Computed values

Q: What does r²SCAN give for Pd₄Au₃Ag₂In₃ [No. 164] (external pressure of 12 GPa)?
A: The volume change is -7.055 %.

Task: estimate the GGA-PBE result for Os₂CdZn₄Ga [No. 166] (external pressure of 8 GPa).
Answer: volume change -4.969 %

Task: estimate the GGA-PBEsol result for Cd2ZnTe3 [I-4m2] (at 3 GPa).
Answer: volume change -5.731 %

Q: What does GGA-PBEsol give for alpha-Al₂O₃ [No. 167] (external pressure of 10 GPa)?
A: The volume change is -3.721 %.

Task: estimate the r²SCAN result for HfWMo₂N₄ [No. 156] (external pressure of 5 GPa).
Answer: volume change -1.427 %

Q: What does GGA-PBE give for ScCuMn2S4 [P4/mmm] (at 2 GPa)?
A: The volume change is -2.454 %.

Task: estimate the GGA-PBE result for Al₃GaN₄ [No. 156] (external pressure of 1.5 GPa).
Answer: volume change -0.779 %

Q: What does rev-vdW-DF2 give for ZnPbS₂ [No. 99] (external pressure of 2 GPa)?
A: The volume change is -4.553 %.

Q: What does GGA-PBE give for CaZrAg₂Pb₂ [No. 189] (external pressure of 2 GPa)?
A: The volume change is -2.967 %.

Q: What does rev-vdW-DF2 give for WMoTe₄ [No. 187] (external pressure of 1 GPa)?
A: The volume change is -2.572 %.

Q: What does GGA-PBEsol give for AgPd3Zn4 [R-3m] (at 4 GPa)?
A: The volume change is -2.521 %.

Q: What does GGA-PBEsol give for Tl₃Al₃P₃SbAs₂ [No. 157] (external pressure of 2 GPa)?
A: The volume change is -3.018 %.